tetragonal Ac₂ZnO₄ (P4/nmm) by r2SCAN meta-GGA → energy above competing phases 22 meV/atom
tetragonal Nb₃Re (P4/mmm) by r2SCAN meta-GGA → energy above competing phases 19 meV/atom, states at Fermi level 0.58 per eV per atom
rhombohedral Mg₂ScTaO₆ (R3) by r²SCAN+rVV10 → energy above competing phases 17 meV/atom
orthorhombic Rb₂ZnTiO₄ (Cmc2₁) by r2SCAN meta-GGA → energy above competing phases 26 meV/atom